Simulation summary

Calculations on Sc6Sn2C [No. 164] with MACE-MPA-0 (machine-learned potential) yield a bulk modulus B of 57 GPa.